Simulation summary

compound & space group & system & functional & remark & result \\
\hline
B20 cobalt monosilicide & P2₁3, cubic & +1% biaxial strain in the (111) plane & PET-MAD-S 1.6 (machine-learned potential) & - & average volume per atom 10.6 Å³/atom \\
tetragonal Al1 As1 Gd1 Mn2 & I4mm, tetragonal & - & DFT-r2SCAN & - & magnetic moment per atom 2.41 μB per atom \\
orthorhombic Cd1 Hg3 S1 Te3 & Pmm2, orthorhombic & - & HSE03 & doubtful: the step to a band edge, which was taken from another method's bands, may not hold here & calculated electronic band gap 0.00 eV \\
tetragonal Ag1 La1 O7 Ta2 & I4̄m2, tetragonal & -3% uniaxial strain along [110] & HSEsol & - & calculated electronic band gap 2.68 eV \\
tetragonal O6 Ru1 Sr2 Ti1 & I4/m, tetragonal & - & HSE03 & - & calculated electronic band gap 0.00 eV \\
YInGa2O6 & P-3m1 & -1.5% biaxial strain in the (0001) plane & PET-OMAD-S (machine-learned potential) & - & ΔE vs. the undeformed cell 4.253 meV/atom; average in-plane stress (tensile positive) -3.931 GPa \\
1T-titanium(IV) telluride & - & - & DFT (LDA) & - & density of states at the Fermi energy 0.533 states/eV per atom; ⟨vF⟩ 3.724 10⁵ m/s \\
Sr4BiSb & Cmmm & - & MACE-MPA-0 (machine-learned potential) & - & Voigt–Reuss–Hill shear modulus 17.86 GPa; Young's modulus (Voigt–Reuss–Hill average) 43.96 GPa; highest zone-center phonon frequency of the computed cell 123.0 1/cm; total energy with respect to the I4mm-ordered phase 0.356 meV/atom \\
TaNbO5 & Pmn21 & +3% biaxial strain in the (001) plane & DFT-PBEsol & - & directionally averaged hole effective mass (harmonic mean) 2.062 m₀; ΔE vs. the undeformed cell 20.70 meV/atom; average in-plane stress (tensile positive) 7.373 GPa \\
Zr₂CTl MAX phase & - & on the lattice of Zr2CSn & DFT-r2SCAN & - & average DOS within approximately ±0.2 eV of the Fermi level 0.283 states/eV per atom; Voigt–Reuss–Hill shear modulus 88.67 GPa; Young's modulus (Voigt–Reuss–Hill average) 220.6 GPa; stiffness matrix element C11 276.6 GPa; stiffness matrix element C12 80.20 GPa; stiffness matrix element C13 79.25 GPa \\
L12 Cu₃Al & - & - & PET-MAD-S 1.6 (machine-learned potential) & - & average volume per atom 12.1 Å³/atom \\
tetragonal Li6 O4 Zn1 & P4₂/nmc, tetragonal & +0.5% biaxial strain in the (001) plane & HSE06@PBE & - & calculated electronic band gap 5.26 eV \\